According to PBE0-D3(BJ)//ωB97X-D3(BJ), the post-reaction complex for the gas-phase ligand metathesis Al(CH₃)₂Cl + Al(C₂H₅)₃ → Al(C₂H₅)(CH₃)₂ + Al(C₂H₅)₂Cl (singlet) (remark: not checked against measurements) has an enthalpy relative to the separated reactants at 298 K of -111.8 kJ mol⁻¹. According to RPBE//r²SCAN+rVV10, the reaction O-H* + Hf(NEtMe)4 → O-Hf(NEtMe)3* + HNEtMe (first ligand exchange) on Si(100)-(2×1) with 0.5 ML OH and 0.5 ML H, one of each per dimer, every OH on the same side of the dimer row (1.18 nm² cell) (remark: r2SCAN+rVV10 missed its lab check on barriers; no saddle was found; the barrier from the intact adsorbed state is unknown) has an effective energy barrier including the desorption step (largest climb from any state to any later state) of 0.00 eV. According to RPBE//rev-vdW-DF2, the dissociation of adsorbed Si₃H₈ into adsorbed SiH₃SiH₂ and adsorbed SiH₃ on the Ru/Si-terminated (110) surface of CsCl-type RuSi (remark: not checked against measurements; an adsorbate has partly split; a bond is so stretched that an adsorbate may be little more than its pieces) has an energy change of the surface reaction, each species adsorbed on its own of -0.09 eV. At the optB88-vdW//rev-vdW-DF2 level, Rh(CH₃)(CO)₂* dissociation into Rh(CO)₂* and CH₃* on Rh(111) (remark: the same calculation in rev-vdW-DF2 missed its lab check) shows an energy barrier for the surface reaction from the adsorbed initial state of 0.30 eV. According to HSE06 on r²SCAN geometries, an O atom (bonded to 3 Ga at 1.86 to 1.93 Å) in In-Ga-Zn oxide (amorphous, 3:1:2 metal atomic ratio) (defect-free, quenched sample 3) (remark: such values missed their lab check; a learned potential made the glass) has a ¹⁷O C_Q of 6.35 MHz. At the B2GP-PLYP-D3(BJ)//ωB97X-D3(BJ) level, the gas-phase dissociative ionization e⁻ + SiMe3(SMe) → SiMe3 + SMe⁺ + 2 e⁻ (remark: not checked against measurements) shows a minimum energy thermochemically required for the reaction at 0 K of 12.94 eV. At the transition-state theory on rev-vdW-DF2//r²SCAN+rVV10 level, the reaction [C6H18NSi2]* + Ru(EtCp)2 → EtCp* + [C6H18NSi2]Ru(EtCp) (Ru(EtCp)2 = bis(ethylcyclopentadienyl)ruthenium) at a full inhibitor layer of hexamethyldisilazane (bound by SiMe3(NHSiMe3) → Si2C6H18N* + ½ H2; 1.7 per nm²) on pristine (100) surface of TiN (1.78 nm² cell, gas at 10 Pa) (remark: not checked against measurements; from a constrained structure, not a true saddle; its electronic state is in doubt; the final products' energy is unknown; with estimated vibrations) shows a log₁₀ of the net reaction rate per surface site (s⁻¹) at 150 °C, side reactions ignored of -65.9, a log₁₀ of the net reaction rate per surface site (s⁻¹) at 250 °C, side reactions ignored of -53.5 and a log₁₀ of the net reaction rate per surface site (s⁻¹) at 350 °C, side reactions ignored of -45.0. According to DFT (r2SCAN), an extra C atom in amorphous Ti42Si8N50 (in one cell, at the most stable site, with nearby atoms Si 1.84, Si 1.91, Ti 2.16, Ti 2.28, Ti 2.31, Ti 2.39 Å away, without zero-point energy) (remark: not checked against measurements; a learned potential made the glass) has a solution energy at the most stable site (per atom, from diamond) of -1.23 eV. At the rev-vdW-DF2 level, BCl₃ on θ = 0.25 ML O (hcp hollows, 2×2) on Ru(0001) (coverage 0.99 per nm², intact) (remark: at best metastable, as a reacted form is lower in r2SCAN+rVV10) shows a minimum B-Ru distance between adsorbate B and surface Ru of 2.18 Å. According to PBE0-D3(BJ), gaseous GeMe3(vinyl) has a shortest centre–ligand Ge–C bond length of 1.942 Å, a longest Ge-C bond length, centre to ligand of 1.952 Å, an intrinsic atomic orbital charge on the central Ge of 1.01 e and a net Bader charge on the Ge center of 1.62 e. According to r²SCAN+rVV10, a top Hf atom (originally bonded to 6 F) carrying 1 NMe2 (the surface has 1 F fewer) on HfF₄ surface with (100) orientation (1.52 nm² cell) has a Bader charge of the Hf atom of 2.75 e, a total Bader charge on the ligands of -0.39 e, an outward displacement Δz of the hafnium atom of 0.05 Å, a minimum bond length of the Hf atom to the surface of 2.03 Å and a residual coordination number of the Hf atom to the surface of 5. According to CCSD(T)//ωB97X-D3(BJ), the gas-phase dissociative electron attachment e⁻ + AlH2(SiMe3) → AlH(SiMe3) + H⁻ (remark: not checked against measurements) has a minimum energy thermochemically required for the reaction at 0 K of 2.76 eV. According to B2GP-PLYP-D3(BJ)//ωB97X-D3(BJ), the gas-phase dissociation Ir(acac)(C2H4) → Ir(C2H4) + acac (acac: acetylacetonato) (remark: not checked against measurements) has a dissociation energy at 0 K of 3.79 eV. At the r²SCAN-D4//ωB97X-D3(BJ) level, the polar dissociation of an isolated SiCl₃(O₂CH) molecule to SiCl₂(O₂CH)⁺ and Cl⁻ by electron impact (remark: not checked against measurements) shows a minimum energy thermochemically required for the reaction at 0 K of 7.88 eV. At the DD-r²SCAN level, a substitutional Pd impurity at the Si site (Pd_{Si}) in α-quartz SiO₂ (net spin 1 μB at charge -1 and 0 μB at charge -2, in a metastable form at charge -1) (remark: a lower state was found; such values missed their lab check) shows a vertical emission energy for radiative capture of an electron by the defect in charge state -1 of 2.71 eV, a vertical photoionization energy for electron emission from charge state -2 of 5.26 eV, a vertical emission energy for recombination of a valence band hole with the defect in charge state -2 of 5.32 eV and a vertical excitation energy from the VBM to the defect level, initial charge state -1 of 7.87 eV. At the PBEsol on HSE06 geometries level, Ga on Zn's site next to N on O's site in InGaZnO4 [P2/m] (Ga and Zn ordered in rows, charge +1, spin 1/2, on the O site with 2 Ga and 2 Zn at a mean 2.03 Å, about Cs symmetry, nucleus: Zn with 4 O at 1.93 to 2.02 Å, 2.55 Å from the atom with the most spin) shows a CQ(⁶⁷Zn) of 8.49 MHz and a Voronoi spin population of the atom of 0.027 electrons.